Compound & Symmetry & System & Functional & Remark & Result \\
\hline
electron-induced heterolytic cleavage CHF2OCH3 → CH3OCHF⁺ + F⁻ in the gas phase & - & parent molecule: difluoromethyl methyl ether & r2SCAN-D4//ωB97X-D3(BJ) & not checked against measurements & thermochemical threshold energy at 0 K 8.84 eV \\
hexagonal La2O3 & P-3m1 & Mo on La's site & DD-RSH-CAM & a charge may not be stable & lowest stable charge -3 e \\
amorphous SiO2 with 4.1 OH per nm² & - & band of the symmetric N-C stretch of CH3 bonded to N (mixed with the rock of CH3 bonded to N; one mode per cell) at the reacting site after the step O-H* + SiMe3(NMe2) → O-SiMe2(NMe2)* + CH4, 1.5 nm² cell & r2SCAN+rVV10 & one small patch, and a learned potential made the glass; noisy force constants; the product may have lower forms & Cartesian force constant between the bond's two atoms (along the bond) 18.3 eV/Å²; share of the named motion in the band 47 % \\
one iridium atom on free-standing monolayer 1H-MoTe2 with oxygen in place of one tellurium of the upper face & - & adsorption site on approach from below & r2SCAN+rVV10 & - & Bader charge of Ir -0.52 e; Hirshfeld moment of Ir 0.41 μB; net spin moment 1 μB; shortest Ir-Te distance 2.47 Å; shortest Ir-Mo distance 2.80 Å \\